According to rev-vdW-DF2, CHCHNH2 adsorbed on Co/Si-terminated CoSi2(110) has a N–H bond distance in the adsorbate of 1.03 Å.